Calculated properties

With r2SCAN+rVV10, we obtain for the ligand transfer O* + SOF2 → O-SOF* + F*, which hands F to a top In atom (originally bonded to 5 O) on pristine bixbyite In2O3(111) surface (simulation cell with a 1.78 nm² cross-section parallel to the surface) a r(F-In) at the TS, bond formed of 2.05 angstrom, a r(S-O) at the TS, bond formed of 1.68 angstrom, an interatomic S-F distance in the activated complex (bond cleaved by the reaction) of 2.23 angstrom and a ν_imag of the transition state (lower bound) of 261 cm-1.